## 2×1 reconstruction of Si(100) saturated with one H per dimer atom, compared against amorphous SiO2 carrying 4.1 OH per nm², initial uptake of HfCl4 after the inhibitor acetic acid (100 Pa; a layer with a one-molecule gap in each cell wherever it stays), precursor supplied at 10 Pa
transition-state theory on HSE06-D3(BJ)//r2SCAN+rVV10 (no better than guessing on published processes) results
remark: r2SCAN+rVV10 missed its lab check on sticking probabilities; first steps on ideal surfaces, not a film's selectivity; one patch of a glass that a learned potential made; the limits are for a further step that takes 1 s or no time; the slab has a lower form; this approach missed its lab check on selectivity; uptake on SiO2 may be too low
log10(uptake rate on H-terminated Si / uptake rate on SiO2) at 150 °C (lower bound): -16.4
log10(uptake rate on H-terminated Si / uptake rate on SiO2) at 250 °C (lower bound): -13.8
upper bound on log₁₀[r_uptake(H-terminated Si)/r_uptake(SiO2)] at T = 150 °C: -10.7
upper bound on log₁₀[r_uptake(H-terminated Si)/r_uptake(SiO2)] at T = 250 °C: -9.1